DFT results

| compound | symmetry | system | theory | remark | Seebeck coefficient at 600 K and a carrier concentration of 1e+18 cm⁻³ [μV K⁻¹] | Seebeck coefficient at 600 K and a carrier concentration of 1e+19 cm⁻³ [μV K⁻¹] | Seebeck coefficient at 600 K and a carrier concentration of 1e+20 cm⁻³ [μV K⁻¹] | Seebeck coefficient at 600 K and a carrier concentration of 1e+21 cm⁻³ [μV K⁻¹] |
|---|---|---|---|---|---|---|---|---|
| S | P3₂21 | holes | r2SCAN + SOC | - | 722 | 524 | 329 | 146 |
| Ag₂GeTe₂Se | Cmc2₁ | electron transport | HSE06 + SOC | - | -308 | -152 | -107 | -65 |
| RbZn₂BO₃Cl₂ | R32 | holes | HSE06 + SOC | - | 731 | 532 | 334 | 137 |
| Al₂MgO₄ spinel | Fd3̄m | holes | HSE06 + SOC | - | 868 | 670 | 471 | 273 |
| NaAsS2 | P21/c | holes | HSE06 + SOC | - | 683 | 485 | 295 | 136 |
| WIn₂Ba₃O₉ | P3̄m1 | electron transport | r2SCAN + SOC | - | -799 | -600 | -402 | -199 |
| CuNa₂P | Cmcm | holes | r2SCAN + SOC | The undoped crystal's own electrons and holes change the coefficient by 10 μV/K or more up to 10¹⁹ per cm³ at 900 K, and the second set's often at heavier doping and lower temperature too. Those values hang on the gap, and on giving electrons and holes the same relaxation time. r2SCAN usually makes a gap too narrow. HSE06 gives these bands a gap of 1.31 eV | 678 | 482 | 290 | 114 |
| BeCN₂ | I4̄m2 | electron transport | HSE06 + SOC | - | -646 | -448 | -256 | -107 |
| Sn₂Ba₃O₇ | Cmmm | holes | HSE06 + SOC | - | 778 | 580 | 386 | 216 |
| Al2SnO(BO3)2 | R32 | electrons | HSE06 + SOC | - | -758 | -560 | -362 | -168 |
| AgZnAsS3 | Cc | electrons | HSE06 + SOC | - | -685 | -488 | -298 | -133 |
| Ca4V2O9 | P-3c1 | electrons | HSE06 + SOC | The electrons are so heavy that they may hop rather than move in bands, which the calculation assumes | -829 | -631 | -432 | -232 |
| HfS3 | Cmcm | holes | HSE06 + SOC | - | 636 | 439 | 258 | 135 |
| Pb₂AgBr₅ | C2/c | electron transport | HSE06 + SOC | - | -697 | -498 | -300 | -104 |
| Ge₃Se₂S | C2/m | electron transport | HSE06 + SOC | - | 4 | -276 | -163 | -61 |
| Na2AgSb | Cmcm | holes | HSE06 + SOC | - | 576 | 383 | 223 | 131 |
| Ba4AgSb3O12 | Im-3m | holes | HSE06 + SOC | - | 677 | 479 | 285 | 122 |
| Zn₂V₃N | P4₁32 | electron transport | r2SCAN + SOC | The undoped crystal's own electrons and holes change the coefficient by 10 μV/K or more up to 10²¹ per cm³ at 300 K, up to 10²¹ at 600 K and up to 10²¹ at 900 K, and the second set's often at heavier doping and lower temperature too. Those values, of which some even have their sign reversed, hang on the overlap, and on giving electrons and holes the same relaxation time. r2SCAN can close a real gap. HSE06 gives these bands no gap | -20 | -20 | -22 | -35 |
| Rb₄H₄Te₂O₁₀·10H₂O | P1̄ | holes | r2SCAN + SOC | The holes are so heavy that they may hop rather than move in bands, which the calculation assumes | 806 | 608 | 410 | 212 |
| Ti₂Mg₃O₇ | Cmc2₁ | electron transport | r2SCAN + SOC | - | -793 | -594 | -397 | -209 |
| PbMgLi₂ | Fm3̄m | electron transport | r2SCAN + SOC | The undoped crystal's own electrons and holes change the coefficient by 10 μV/K or more up to 10²¹ per cm³ at 300 K, up to 10²¹ at 600 K and up to 10²¹ at 900 K, and the second set's often at heavier doping and lower temperature too. Those values, of which some even have their sign reversed, hang on the overlap, and on giving electrons and holes the same relaxation time. r2SCAN can close a real gap. HSE06 gives these bands no gap | 3 | 3 | 3 | 2 |
| Ca₂AsI | R3̄m | holes | HSE06 + SOC | - | 627 | 431 | 254 | 142 |
| Ge₄SeS₃ | P1̄ | holes | r2SCAN + SOC | The undoped crystal's own electrons and holes change the coefficient by 10 μV/K or more up to 10¹⁸ per cm³ at 900 K, and the second set's often at heavier doping and lower temperature too. Those values hang on the gap, and on giving electrons and holes the same relaxation time. r2SCAN usually makes a gap too narrow. HSE06 gives these bands a gap of 1.60 eV | 634 | 437 | 250 | 110 |
| TlZr₂C MAX phase | - | electron transport | HSE06 + SOC | - | 10 | 10 | 10 | 10 |